Computed values

Task: estimate the r2SCAN+rVV10 result for Cs2TlRhF6 [Fm-3m].
Answer: magnetic moment per atom 0.00 μ_B/atom

Task: estimate the r²SCAN result for NaMnF3 [P1].
Answer: magnetic moment per atom 0.67 μ_B/atom